Computed values

Formula  Symmetry  Case  Method  Remark  Computed band gap [eV]  experiment
La3ScBiSb3  Amm2  on the lattice of La3YBiSb3  HSE06 hybrid DFT  -  0.00  -
Rb2UBr6  Fm-3m  -  rVV10+U  doubtful  0.00  -
IrBiSe  P213  +0.8% uniaxial strain along [111]  HSE06 hybrid DFT  -  1.19  -
orthorhombic BaScAuTe₃  Cmcm, #63  -1.6% biaxial strain parallel to (001)  HSE06 hybrid DFT  -  0.89  -
rhombohedral CsCN  R3m, #160  -  HSE06 hybrid DFT  -  6.26  -
orthorhombic Al₄CO₄  Cmc2₁, #36  [010]–[100] shear strain: +2.25%  GW (G₀W₀@r2SCAN)  -  6.07  -
orthorhombic Cu₂ZnSiS₄  Pmn2₁, #31  ε = +4.5% along [010], all other strain components zero  HSE06 hybrid DFT  -  2.60  unstrained Cu2ZnSiS4 (orthorhombic, wurtzite-derived, Pmn21): band gap 3.04 eV
Zn2As2O7  P-1  -  HSE06 hybrid DFT  -  4.09  -
orthorhombic La₂BiTe  Cmme, #67  -0.75% biaxial strain parallel to (001)  HSE06 hybrid DFT  -  0.00  -
orthorhombic Cu₃Pb  Pmmn, #59  -  MS-B86bl  -  0.00  -
Cu2CaGeTe4  I-4  -  DFT (PBEsol)  -  0.00  -
triclinic C₂₈H₂₆Ge₂  P1̄, #2  -  r2SCAN+D3(BJ)  -  0.94  -